Calculated properties

| Compound | Space group | Case | Functional | Remark | Result | experiment |
|---|---|---|---|---|---|---|
| Rb2SeCl4I2 | I4/mmm | - | GGA-PBEsol | - | mean electronic relative permittivity 5.202; long-wavelength refractive index (mean over directions) 2.281 | - |
| Cd₃SeTe₃Zn | No. 160 | (101̄0) plane strained biaxially by -2.25% | optB88-vdW | - | calculated band gap 0.2 eV | - |
| titanium monoselenide | No. 194 | +0.5% axial strain in the [0001] direction | HSE06 hybrid DFT | - | density of states within about 0.2 eV of the Fermi level 0.345 states/eV per atom; mean Fermi velocity 3.068 10⁵ m/s; energy relative to the unstrained cell 0.230 meV/atom; uniaxial stress, positive in tension 1.135 GPa | - |
| PdPt₂Sc₂Zr | No. 15 | (001) plane strained biaxially by +2% | GGA-PBEsol | - | lowest optical phonon at the zone centre (negative if imaginary) -56.72 cm⁻¹ | - |
| platinum(II) sulfide | No. 131 | (100) plane strained biaxially by -1.5% | r2SCAN meta-GGA | - | lattice constant c 6.019 Å; density 10.27 g/cm³; mean distance to the nearest neighbour 2.302 Å; shortest distance from Pt to its first shell of neighbours 2.298 Å; longest distance from Pt to its first shell of neighbours 2.313 Å; strain normal to the (100) plane 1.340 % | unstrained PtS (B17 cooperite, P42/mmc): c = 6.1 Å; unstrained PtS (P42/mmc): density 10.04 g/cm³ (298 K) |
| GeNb₂Sc₂Sn | No. 74 | - | r2SCAN+rVV10 | doubtful: the cell and its end members may not have kept one structure | energy of mixing from ScNbGe and ScNbSn in the P4/nmm structure 24.32 meV/atom | - |
| BrIS₂Sc₂ | No. 25 | - | rVV10 | doubtful | mean electron effective mass 1.74 electron masses | - |
| CsRbLi2I4 | Imm2 | - | MACE-MPA-0 (machine-learned potential) | - | volume 43 Å³ per atom | - |
| BeSe₂Zn | No. 156 | -4.5% axial strain in the [0001] direction | PET-MAD-S 1.6 (machine-learned potential) | - | mean lattice thermal conductivity at 300 K 22.69 W/(m K); lattice thermal conductivity across the c axis at 300 K 24.96 W/(m K); lattice thermal conductivity along the c axis at 300 K 18.15 W/(m K); mean lattice thermal conductivity at 300 K with a single isotope of each element 24.83 W/(m K) | - |
| ordered Hg₀.₇₅Zn₀.₂₅Te | No. 6 | - | HISS | - | mean electron effective mass 0.05 electron masses | - |
| MgSeTe₃Zn₃ | No. 160 | - | GGA-PBEsol | - | elastic Debye temperature 222.8 K | - |
| CaLu₂O₄ | No. 63 | - | OFR2 | doubtful: it includes the strain energy of another functional's geometry | formation energy -3.4 eV per atom | - |